Computed values

sodium peroxide (NaO) (Immm, no. 71), -3.6% isotropic strain within the (010) plane; GGA-PBEsol; directionally averaged hole effective mass (harmonic mean): 2.660 m_0
Na3Ag3O2I2 (P-4m2, no. 115), +2% (001) biaxial strain, out-of-plane dimension fixed; GGA-PBEsol (remark: doubtful); directionally averaged hole effective mass (harmonic mean): 1.282 m_0
ordered Sn0.5Si0.5O2 (Pc, no. 7), -1% isotropic strain within the (001) plane; GGA-PBEsol (remark: doubtful); directionally averaged hole effective mass (harmonic mean): 7.227 m_0
alpha-germanium(IV) nitride, +2% [0001] uniaxial strain, lateral dimensions fixed; GGA-PBE (remark: doubtful); directionally averaged hole effective mass (harmonic mean): 1.488 m_0; strain energy: 4.575 meV atom⁻¹
ordered Ge0.125Si0.875C (P3m1, no. 156); GGA-PBE; directionally averaged hole effective mass (harmonic mean): 0.619 m_0
ordered Ga0.25Al0.75As (Cm, no. 8), under +4.5% shear between [001] and [010]; r2SCAN meta-GGA; directionally averaged hole effective mass (harmonic mean): 0.271 m_0; strain energy: 6.560 meV atom⁻¹; shearing stress (τ): 2.038 GPa
Sr2CaTi3O9 (P4/mmm, no. 123), pressurized to 6 GPa; LAK (remark: doubtful); directionally averaged hole effective mass (harmonic mean): 1.146 m_0
GeSc2Te4, 2D slab, uniaxial strain of +0.8% parallel to the shortest primitive vector; WC; directionally averaged hole effective mass (harmonic mean): 0.272 m_0
In3GaSe4 (P3m1); PBE+D3(BJ) (remark: doubtful: the gap is so narrow that the bands may be inverted); directionally averaged hole effective mass (harmonic mean): 0.102 m_0
theta-aluminum oxide, -1% isotropic strain within the (001) plane; GGA-PBE; directionally averaged hole effective mass (harmonic mean): 4.481 m_0; strain energy: 2.534 meV atom⁻¹; average in-plane normal stress (+ tensile, − compressive): -3.898 GPa
Li6S2HI (C2, no. 5), +3% isotropic strain within the (001) plane; GGA-PBEsol; directionally averaged hole effective mass (harmonic mean): 1.164 m_0; strain energy: 4.659 meV atom⁻¹; average in-plane normal stress (+ tensile, − compressive): 1.434 GPa
HfTiO4 (Pmn21), at 20 GPa; r2SCAN meta-GGA; directionally averaged hole effective mass (harmonic mean): 3.247 m_0
GeSi2N4 (Cc, no. 9), ε_[010] = +0.5%, uniaxial; GFN1-xTB (tight binding) (remark: doubtful); directionally averaged hole effective mass (harmonic mean): 2.773 m_0
ordered Ga0.75Al0.25P (Amm2, no. 38), pressurized to 6 GPa; GGA-PBEsol; directionally averaged hole effective mass (harmonic mean): 0.253 m_0
ordered CdS0.6Se0.4 (Cm, no. 8); GGA-PBE; directionally averaged hole effective mass (harmonic mean): 0.233 m_0
BaPbZr2O6 (Pmm2, no. 25), -3.6% [100] uniaxial strain, lateral dimensions fixed; DFT-LDA (remark: doubtful); directionally averaged hole effective mass (harmonic mean): 1.401 m_0
ordered Mg0.5Zn0.5Sc2O4 (F-43m, no. 216); GGA-PBEsol; directionally averaged hole effective mass (harmonic mean): 1.062 m_0
barium calcium tungstate (Ba2CaWO6) (I4/m, no. 87); r2SCAN meta-GGA (remark: doubtful); directionally averaged hole effective mass (harmonic mean): 5.141 m_0
ordered Sn0.5Si0.5HfO4 (P2, no. 3); MS2 (remark: doubtful); directionally averaged hole effective mass (harmonic mean): 1.930 m_0
Al3As2Sb (P3m1, no. 156), +1.5% isotropic strain within the (10-10) plane; r2SCAN meta-GGA; directionally averaged hole effective mass (harmonic mean): 0.251 m_0; strain energy: 4.814 meV atom⁻¹; average in-plane normal stress (+ tensile, − compressive): 2.022 GPa
Ge3Sn3N8 (Pm); TPSS (remark: doubtful); directionally averaged hole effective mass (harmonic mean): 2.111 m_0
BaSiN2 (R3m, no. 160); PBE+D3(BJ); directionally averaged hole effective mass (harmonic mean): 1.721 m_0
SiO2 (P6222), +2.4% shear strain between [0001] and [11-20]; GGA-PBEsol (remark: doubtful); directionally averaged hole effective mass (harmonic mean): 2.362 m_0
ordered In1.5Ga0.5O3 (R3, no. 146); DFT-LDA (remark: doubtful); directionally averaged hole effective mass (harmonic mean): 1.667 m_0